Within transition-state theory on r²SCAN+rVV10, the reaction Hf(NMe2)4 → C8H23HfN4* + H* (by C-H scission; Hf(NMe2)4 = tetrakis(dimethylamido)hafnium) at a full inhibitor layer of octylphosphonic acid (bound by OctPO3H2 → PC8H18O3* + ½ H2; 5.4 per nm²), less one molecule per cell, on bare W(110) (1.48 nm² cell, gas at 10 Pa) (remark: not checked against measurements; from a constrained structure, not a true saddle; the inhibitors move aside, over an unknown barrier; the reference layer relaxed to a lower form; with estimated vibrations) is found to have a log10 of the prefactor of the reaction from the adsorbed state in s⁻¹ (250 °C) of 8.5 and a log10 of the rate constant of the reaction from the adsorbed state in s⁻¹ (250 °C) of -51.6. The reaction Mo(PhEt)2 → Mo(PhEt)* + PhEt (Mo(PhEt)2 = bis(ethylbenzene)molybdenum) on methylated amorphous SiO2 (a model of SiOCH), with 2.8 Si-CH3 and 1.4 OH per nm² (1.45 nm² cell, gas at 10 Pa) was studied in transition-state theory on ωB97M-V//r²SCAN+rVV10 (remark: r2SCAN+rVV10 missed its lab check on sticking probabilities; a higher saddle may lie on the way; a lower path may exist; an approximate top, which may be no true saddle; one patch of a glass that a learned potential made; the saddle covers only part of the step; the saddle may be that of another motion; the slab may have a lower form), where its Arrhenius activation energy of the reaction from the adsorbed state (250 °C) equals 2.34 eV, its log10 of the reverse rate constant in s⁻¹ (250 °C) equals 12.3 and its log10 of the reaction probability per collision (250 °C) equals -20.5. Within HSE06-D3(BJ)//r²SCAN+rVV10, H2 adsorbed on amorphous Ta2O5 with 4.7 OH per nm², carrying the product of O-H* + MoOCl4 → O-MoOCl3* + HCl (1.27 nm² cell) (remark: not checked against measurements; one patch of a glass that a learned potential made; the precursor's own reaction is doubtful; the slab has a lower form) is found to have a molecular adsorption energy (negative if bound) of -0.11 eV. Within r²SCAN+rVV10, the reaction [C5H7O2]* + Ru(EtCp)(NC4H4) → EtCp* + [C5H7O2]Ru(NC4H4)* (Ru(EtCp)(NC4H4) = (ethylcyclopentadienyl)(pyrrolyl)ruthenium) at a full inhibitor layer of acetylacetone (enol) (bound by Hacac → C5H7O2* + ½ H2; 3.4 per nm²) on clean TiN(100) (1.78 nm² cell) (remark: not checked against measurements; from a constrained structure, not a true saddle; its electronic state is in doubt) is found to have a transition-state energy (relative to the separated reactants) of 6.27 eV and an activation barrier (from the adsorbed state) of 6.85 eV. Within transition-state theory on HSE06-D3(BJ)//r²SCAN+rVV10, the reaction O-[C3H9Si]* + Hf(NMe2)4 → O-Hf(NMe2)3* + [C3H9Si]NMe2 (Hf(NMe2)4 = tetrakis(dimethylamido)hafnium) at a full inhibitor layer of (dimethylamino)trimethylsilane (bound by SiMe3(NMe2) + H* → SiC3H9* + C2H7N; 2.8 per nm²), less one molecule per cell, on wurtzite-type CoO(0001) surface with a bridging OH coverage of 5.7 nm⁻² (model of the native oxide of Co) (1.40 nm² cell, gas at 10 Pa) (remark: not checked against measurements; with estimated vibrations) is found to have a log10 of the rate constant of the reaction from the adsorbed state in s⁻¹ (250 °C) of 2.2. Within transition-state theory on optB88-vdW//r²SCAN+rVV10, the reaction O-H* + MoCl5 → O-MoCl4* + HCl (with that O pulled off the surface) on hydroxylated monoclinic HfO2(-111), with 2.3 terminal OH and 2.3 bridging OH per nm² (1.31 nm² cell, gas at 10 Pa) (remark: r2SCAN+rVV10 missed its lab check on sticking probabilities; a lower path may exist; includes a rearrangement of the surface; other bonds change too; with estimated vibrations) is found to have a Arrhenius activation energy of the reaction from the adsorbed state (250 °C) of 1.31 eV and a log10 of the rate constant of the reaction from the adsorbed state in s⁻¹ (250 °C) of 0.4. The reaction Ru(dmpd)2 → C14H21Ru* + H* (by C-H scission; Ru(dmpd)2 = bis(2,4-dimethylpentadienyl)ruthenium) on bare Pt(111) surface (1.07 nm² cell) was studied in optB88-vdW//r²SCAN+rVV10 (remark: r2SCAN+rVV10 missed its lab check on barriers; a higher saddle may lie on the way; its electronic state is in doubt; the adsorbed molecule has a nearly broken bond), where its activation barrier (from the adsorbed state) equals 1.24 eV. Within transition-state theory on rev-vdW-DF2//r²SCAN+rVV10, the reaction C2H3O2* + H2O → AcOH + OH* at a full inhibitor layer of acetic acid (bound by AcOH + OH* → C2H3O2* + H2O; 4.1 per nm²) on amorphous MoO3 with 4.1 OH per nm² (a model of molybdenum's native oxide) (1.46 nm² cell, gas at 10 Pa) (remark: r2SCAN+rVV10 missed its lab check on layers' densities and losses; an upper limit; from a constrained structure, not a true saddle; one patch of a glass that a learned potential made; with estimated vibrations) is found to have a Arrhenius activation energy of the reaction from the adsorbed state (250 °C) of 0.50 eV, a log10 of the rate constant of the reaction from the adsorbed state in s⁻¹ (250 °C) of 9.0 and a log10 of the reaction probability per collision (250 °C) of -3.6.